{"compound": "Mg3SbAs", "space_group": "P2/m", "system": "1 + 1 superlattice", "method": "PET-MAD-S 1.6 (machine-learned potential)", "V/N [A^3/atom]": 23.7}
{"compound": "In2Al2AsPSb2", "space_group": "Pmm2", "system": "1 + 1 superlattice", "method": "PBE", "V/N [A^3/atom]": 28.8}